First-principles data

tetragonal Ta₃Te [P4/nmm, no. 129] was studied in r2SCAN meta-GGA, where its calculated band gap equals 0.00 eV.
Within r²SCAN+rVV10, rhombohedral AuFeF₆ [R32, no. 155] is found to have a volume of 14.1 Å³ per atom.
rhombohedral In₅Gd₃O₁₂ [R3̄, no. 148] was studied in r2SCAN meta-GGA, where its density equals 7.30 g/cm³, its energy above competing phases equals 41 meV/atom and its cohesive energy equals 5.42 eV/atom.
Within r²SCAN+U, orthorhombic NiSrO₂ [Cmcm, no. 63] is found to have a formation energy of -2.01 eV per atom.